DFT-r2SCAN run on TaN in P-62m, No. 189, Bi incorporated on the Ta sublattice, the lowest of the inequivalent sites, rich limits set by the pure elements or spontaneous vacancies, ignoring other compounds (remark: not checked against measurements; may not be converged with the cell's size) finished: Bi impurity formation energy in the Ta-rich limit, referenced to bulk Bi = 5.55 eV, Bi impurity formation energy in the N-rich limit, referenced to bulk Bi = 2.85 eV
PBE0-D3(BJ) on r²SCAN+rVV10 geometries run on amorphous SiOₓ with x = 1.5 (modelled as Si44O66), one N2 molecule, at one cell's lowest site, centred 3.11 Å from the nearest atom of the undisturbed glass, closest contact N to O 3.08 Å (remark: not checked against measurements; the glass is a bond-switching model) finished: E(host + dissolved gas) − E(host) − E(free gas) = -0.27 eV
DFT-r2SCAN run on Ta in Im-3m, No. 229, substitutional K (remark: not checked against measurements; may not be converged with the cell's size) finished: heat of solution of K from bulk potassium = 6.32 eV
optB86b-vdW on r²SCAN geometries run on NbN in P-6m2, No. 187, Ag interstitial (remark: not checked against measurements; a lower, disordered structure isn't counted) finished: heat of solution of Ag from bulk silver = 13.24 eV
RPBE on r²SCAN geometries run on OsAl in Pm-3m, No. 221, Pt incorporated on the Al sublattice, rich limits set by the pure elements or spontaneous vacancies, ignoring other compounds (remark: not checked against measurements) finished: Pt impurity formation energy in the Os-rich limit, referenced to bulk Pt = 0.94 eV, Pt impurity formation energy in the Al-rich limit, referenced to bulk Pt = 1.66 eV
RPBE on r²SCAN geometries run on V2AlC in P63/mmc, interstitial Au (remark: not checked against measurements) finished: heat of solution of Au from bulk gold = 2.89 eV
PBEsol on r²SCAN geometries run on IrO2 in P42/mnm, No. 136, Sc incorporated on the Ir sublattice, rich limits set by the pure elements or spontaneous vacancies, ignoring other compounds (remark: not checked against measurements) finished: Sc impurity formation energy in the Ir-rich limit, referenced to bulk Sc = -6.50 eV, Sc impurity formation energy in the O-rich limit, referenced to bulk Sc = -9.16 eV
PBEsol on r²SCAN geometries run on RhAl in Pm-3m, No. 221, Y incorporated on the Rh sublattice, rich limits set by the pure elements or spontaneous vacancies, ignoring other compounds (remark: not checked against measurements; may not be converged with the cell's size) finished: Y impurity formation energy in the Rh-rich limit, referenced to bulk Y = 3.85 eV, Y impurity formation energy in the Al-rich limit, referenced to bulk Y = 1.92 eV
PBEsol on r²SCAN geometries run on Mo2C in Pbcn, In on Mo's site, rich limits set by the pure elements or spontaneous vacancies, ignoring other compounds (remark: not checked against measurements) finished: In impurity formation energy in the Mo-rich limit, referenced to bulk In = 2.80 eV, In impurity formation energy in the C-rich limit, referenced to bulk In = 2.50 eV
optB86b-vdW on r²SCAN geometries run on NbAl3 in I4/mmm, No. 139, Pt incorporated on the Nb sublattice, rich limits set by the pure elements or spontaneous vacancies, ignoring other compounds (remark: not checked against measurements) finished: Pt impurity formation energy in the Nb-rich limit, referenced to bulk Pt = 0.35 eV, Pt impurity formation energy in the Al-rich limit, referenced to bulk Pt = -1.33 eV
PBEsol on r²SCAN geometries run on single interstitial Ir atom in a-La2Hf2O7, charge +3, Fermi level at mid-gap, mean over cells' lowest sites (remark: not checked against measurements; a learned potential made the glass; the glass settled further in some cells) finished: heat of solution relative to bulk Ir = 4.09 eV, solution energy referenced to the isolated Ir atom = -4.28 eV
DD-PBE0 on r²SCAN geometries run on an extra Zr atom in hydrogenated amorphous silicon carbonitride (SiCN:H) with 39% H, charge 0, mean over cells' lowest sites (remark: not checked against measurements; the glass is a bond-switching model) finished: solution energy referenced to the isolated Zr atom = -5.39 eV